Simulation summary

Q: What does transition-state theory on RPBE//r²SCAN+rVV10 give for the reaction Si3H8(g) → SiH(SiH3)2* + H* (dissociative adsorption) at the two atoms of the upper terrace's last dimer (bare Si and bare Si) on otherwise H-covered Si(001)-2×1 with rebonded SB steps (4.73 nm² cell) (remark: r2SCAN+rVV10 missed its lab check on barriers)?
A: The log10 of the gas-surface reaction rate in s⁻¹ per free site at a reactant gas pressure of 1 Torr and 400 °C is -1.8, the log10 of the gas-surface reaction rate in s⁻¹ per free site at a reactant gas pressure of 1 Torr and 600 °C is -1.2, the log10 of the gas-surface reaction rate in s⁻¹ per free site at a reactant gas pressure of 1 Torr and 800 °C is -0.8 and the log10 of the gas-surface reaction rate in s⁻¹ per free site at a reactant gas pressure of 1 Torr and 1000 °C is -0.5.

Q: What does transition-state theory on r²SCAN+rVV10 give for the etch step (*O)3SiF + HF(g) → (*O)2SiF2 + *OH (HF breaking the Si-O back bond, with a neighbouring group of the surface as the proton's relay) on non-crystalline SiO2 with free OH at an areal density of 1.4 nm⁻² (reacting Si: initial d(Si-F) = 1.58 Å, d(Si-O) = 1.62, 1.64, 1.66 Å, 1.62 Å bond broken, 1.45 nm² supercell) (remark: this method missed its lab check on barriers; one patch of a glass that a learned potential made; one site of one small amorphous model; the surface is metastable, as it has a lower form)?
A: The log₁₀[r(1 Torr, 25 °C)/s⁻¹] for reaction from the gas phase (r per free site) is -15.8, the log₁₀[r(1 Torr, 250 °C)/s⁻¹] for reaction from the gas phase (r per free site) is -8.0, the log₁₀[r(1 Torr, 600 °C)/s⁻¹] for reaction from the gas phase (r per free site) is -3.7, the decadic logarithm of the barrier-crossing rate constant in s⁻¹ from the adsorbed state at 25 °C is -13.0, the decadic logarithm of the barrier-crossing rate constant in s⁻¹ from the adsorbed state at 250 °C is -2.3 and the decadic logarithm of the barrier-crossing rate constant in s⁻¹ from the adsorbed state at 600 °C is 3.3.